DFT results

otherwise clean Si(001)-2×1, with its top two layers of Ge, reaction Cl* + H* → HCl(g) (recombinative desorption) at neighbouring atoms of two dimers in one row (Ge-Cl and Ge-H), 2.36 nm² cell by r2SCAN+rVV10 -> R(Cl-H) in the transition-state geometry, new bond 1.42 Å, d(Ge–H) at the TS (bond cleaved) 2.07 Å, d(Ge–Cl) at the TS (bond cleaved) 2.60 Å, minimum possible magnitude of the imaginary frequency at the saddle point 46 cm⁻¹